Simulation summary

scalar-relativistic LDA predicts that the isolated neutral Sc–Tl diatomic system (collision: head-on, energy: CM frame, electronic state: lowest found) (remark: not checked against measurements; lacks spin-orbit coupling, which matters here) has an internuclear separation at closest approach for E = 1 eV of 2.083 Å, an internuclear separation at closest approach for E = 3 eV of 1.947 Å, an internuclear separation at closest approach for E = 10 eV of 1.711 Å, an internuclear separation at closest approach for E = 30 eV of 1.446 Å and an internuclear separation at closest approach for E = 100 eV of 1.140 Å. RPBE//rev-vdW-DF2 gives I atom transfer from adsorbed SiBr2I to the Si-terminated NbSi2(10-12) surface, leaving SiBr2* (remark: not checked against measurements) a reaction energy relative to isolated adsorbed species, without coadsorbate interactions of -0.38 eV. LAK on r2SCAN geometries gives a Zn atom (bonded to 4 O; 3.15 Å from the defect) at an O vacancy (charge +2; the missing O was bonded to 2 In and 2 Zn; nearest metals In at 2.4 Å, Zn at 2.4 Å, In at 2.4 Å, Zn at 2.5 Å and Zn at 3.2 Å) in a-InGaZnO4 (cooling rate 270 K/ps) (remark: such values missed their lab check; a learned potential made the glass) a ⁶⁷Zn C_Q of 14.0 MHz. PBEsol on HSE06 geometries predicts that O on C's site next to a vacancy of Si in 3C-SiC (F-43m) (3C polytype, charge +1, spin 3/2, about C3v symmetry, nucleus: Si with 4 C at 1.85 to 1.89 Å, 1.85 Å from the atom with the most spin, mean of 3 alike) (remark: a state with opposed spins is lower; not HSE06's ground state; the isotropic part lacks core polarization) has a ²⁹Si isotropic hyperfine coupling constant of 8.58 MHz and a ²⁹Si dipolar hyperfine coupling T (A∥ = a_iso + 2T) of 0.07 MHz. DD-PBE0 on HSE06 geometries predicts that a Co atom occupying a Hf lattice site (CoHf) in m-HfO2 (q = -2, S = 3/2, approximately C1 symmetry) has a net unpaired spin on all cobalt atoms combined of 2.75 electrons, a net unpaired spin on all hafnium atoms combined of 0.02 electrons and a net unpaired spin on all oxygen atoms combined of 0.23 electrons. transition-state theory on HSE06-D3(BJ)//r2SCAN+rVV10 predicts that the reaction O-H* + Hf(NMe2)4 → O-Hf(NMe2)3* + HNMe2 (first ligand exchange) on hydroxylated MgO(111) with a bridging OH surface density of 13.1 per nm² (0.91 nm² simulation cell) (remark: r2SCAN+rVV10 missed its lab check on barriers; crowded by its periodic images) has a common logarithm of the rate constant in s⁻¹ for the adsorbed reactant to cross the barrier at 100 °C of 8.9, a common logarithm of the rate constant in s⁻¹ for the adsorbed reactant to cross the barrier at 200 °C of 9.6, a common logarithm of the rate constant in s⁻¹ for the adsorbed reactant to cross the barrier at 300 °C of 10.0 and a common logarithm of the rate constant in s⁻¹ for the adsorbed reactant to cross the barrier at 400 °C of 10.3. r2SCAN with semicore states gives a Ga atom (bonded to 4 O at 1.83 to 1.88 Å) in amorphous InGaZnO_x (In/Ga/Zn molar ratio 2/1/1) (quenched structure 6, no defects) (remark: such values missed their lab check; a learned potential made the glass) a C_Q(⁷¹Ga) of 20.5 MHz. r2SCAN meta-GGA predicts that the recoil ejection of Al from the surface of bare α-Al2O3(0001) (Al sitting 1.01 Å below the top atom, 6-fold coordinated to substrate O, kicked straight out along the normal, lateral cell area 1.37 nm², 0 K) (remark: not checked against measurements) has a frozen-geometry removal energy E_rem of neutral Al of 16.85 eV. HSE06 + one-dimensional multiphonon theory predicts that a Re atom occupying a Ga lattice site (ReGa) in wurtzite GaN (P6_3mc, no. 186) (spin-polarized, total moment 2 μB at charge state +2 and 1 μB at charge state +1) (remark: from an extrapolated curve; other routes probably dominate; depends on where the coupling is taken; such values missed their lab check badly, and real capture can be far faster) has a direct multiphonon-emission cross section for conduction-band electron capture at room temperature, q = +2 of 6e-17 cm², a direct multiphonon-emission cross section for conduction-band electron capture at 150 K, q = +2 of 4.9e-17 cm², a direct multiphonon-emission cross section for conduction-band electron capture at 450 K, q = +2 of 9.4e-17 cm², a direct multiphonon electron capture coefficient at room temperature for the defect in charge state +2 of 1.6e-09 cm³/s and an activation energy of the electron capture cross-section near 300 K, charge state +2 of 0.02 eV. rev-vdW-DF2 gives a substitutional H impurity at a lattice site 4.4 Å beneath the (111) surface of Ir (H sits at the side of the vacancy, whose formation is included) (remark: this method missed its lab check on pure metals) a substitution energy (H taken from gaseous ½ H2, Ir returned to solid Ir) of 2.16 eV. ωB97M-V//PBE0-D3(BJ) gives the gas-phase reaction Se(NEt2)2 + NH3 → Se(NH2)(NEt2) + HNEt2 (remark: not checked against measurements) a ΔrH(298 K) of 11.4 kJ/mol, a free energy change ΔG for the reaction at 298 K, 1 bar of 1 kJ/mol, a free energy change ΔG for the reaction at 500 K, 1 bar of -7 kJ/mol and a free energy change ΔG for the reaction at 700 K, 1 bar of -15 kJ/mol. HSE06-D3(BJ)//r2SCAN+rVV10 gives the α-cristobalite SiO2(101) surface with 4.9 Si-H groups per nm² (1.63 nm² periodic slab model) a slab highest occupied molecular orbital (HOMO) energy, E − E_vac of -8.93 eV and a slab CBM position on the absolute (vacuum) energy scale of -0.38 eV.